Simulation summary

| Formula | Space group | Case | Method | Remark | Result | experiment |
|---|---|---|---|---|---|---|
| CsRbGa2TaO9As | P2_1 | - | r2SCAN | - | volume 16.0 Å³ per atom | - |
| Al3Si2 | Pmma | - | PBEsol | - | formation energy 0.08 eV per atom | - |
| Zn7Hg5S12 | P2_1 | - | r2SCANh | - | formation energy -0.69 eV per atom | - |
| hafnium titanate | I-4m2 | - | r2SCAN | - | density 6.32 g/cm³; energy above competing phases 46 meV/atom; cohesive energy 7.25 eV/atom | HfTiO4 (Pbcn): density = 7.21 g/cm³ |
| YNiO3 | P21/c | - | r2SCAN+U | - | magnetic moment 0.20 μB per atom | - |
| MgTiO2F2 | Cmmm | - | r2SCAN | - | formation energy -3.50 eV per atom | - |
| CdHgP4 | C222_1 | - | r2SCAN+rVV10 | - | formation energy -0.07 eV per atom | - |
| gadolinium titanate | Fd-3m | - | r2SCAN+U | - | magnetic moment 0.00 μB per atom | - |
| VMoO5 | P4/nmm | - | HSE06 | - | calculated least direct gap 3.31 eV; density 3.67 g/cm³; energy above competing phases -39 meV/atom | VMoO5 (P4/n): optical gap = 0.9 eV (direct allowed plot, lower of two edges, photoacoustic spectroscopy) |
| Zr2SiS2 | P4/nmm | spin-orbit: if heavy | r2SCAN | - | resistivity at 300 K of a square wire 8 nm wide in r2SCAN, with any correction for spin-orbit coupling 43.1 μΩ cm | - |
| Al7Cu2Y3 | R-3m | - | r2SCAN | - | volume 18.3 Å³ per atom | - |
| Sc3SiO | Pm-3m | - | PBEsol | - | shear modulus 49 GPa; Young's modulus 130 GPa | - |
| LiYVWO6 | P21 | - | r2SCAN+U | - | shear modulus 75 GPa; Young's modulus 191 GPa | - |
| Cd2PCl | I-42d | (1 0 1) facet | r2SCAN+rVV10 | perhaps lowered by a distortion | surface energy 0.50 J/m² | - |
| half-Heusler SnPdTi | F-43m | - | r2SCAN with the gap of HSE06, with independent particles | - | film's extinction coefficient k at 365 nm 2.49; film's refractive index n at 365 nm 2.93 | - |
| GaLiGe2N4 | I-42m | - | HSE06 | - | calculated band gap 3.47 eV | - |
| K2Se2 | P-62m | - | an independent-particle absorption spectrum (r2SCAN+rVV10, shifted to HSE06's gap) | - | long-wave birefringence by independent particles 0.407; long-wave refractive index by independent particles 1.91; electronic permittivity by independent particles 3.65; limiting solar efficiency of a film 100 nm thick 1.1 %; calculated height of the onset of absorption above the band gap 2.36 eV | - |
| W2Ga16O24Se3S | Cm | - | HSE06+D3 | - | magnetic moment 0.00 μB per atom | - |
| Mn6Cu2LiTe9 | Imm2 | - | r2SCAN | - | volume 29.6 Å³ per atom | - |
| MoInO3 | R-3 | - | r2SCAN+U | - | calculated least direct gap 2.09 eV | - |
| HfWRe2N6 | Cmcm | - | r2SCAN | - | shear modulus 171 GPa; Young's modulus 420 GPa | - |
| RhNi2Mn3 | P-3m1 | (0001) facet | r2SCAN | - | surface energy 2.42 J/m² | - |
| BiSrO2I | Pnma | - | r2SCAN+rVV10 | - | density 6.66 g/cm³; energy above competing phases 19 meV/atom; cohesive energy 4.37 eV/atom | - |
| AlBPN | R3m | - | r2SCAN+rVV10 | - | formation energy -0.90 eV per atom | - |
| AgLuLa8Si6O26 | P3 | - | r2SCAN | - | density 5.68 g/cm³; energy above competing phases 0 meV/atom; cohesive energy 6.78 eV/atom | - |
| W7N | I4/m | (112) surface | r2SCAN | - | surface energy 3.18 J/m² | - |
| Mo2O | I4_1/amd | - | r2SCAN | - | volume 12.2 Å³ per atom | - |
| CuCaGe3 | P2/m | - | r2SCAN | - | calculated band gap 0.00 eV | - |
| VCuRb2O4 | Pmn2_1 | - | HSE06 | - | formation energy -1.92 eV per atom | - |
| In2Ni3SbO8 | R-3m | - | r2SCAN | - | volume 12.0 Å³ per atom | - |
| AuAgCa2O4 | Cmce | - | r2SCAN | - | calculated band gap 1.02 eV | - |
| Nd3WCr2B12 | Cmmm | (223) surface | r2SCAN | - | work function 3.73 eV | - |